When CeLaNi2O6 [R32, no. 155] is calculated with MS0 (remark: doubtful: the cell and its end members may not have kept one structure), the ΔH_mix relative to LaNiO3 (R-3c) and CeNiO3 (R-3c) is 35.22 meV atom⁻¹.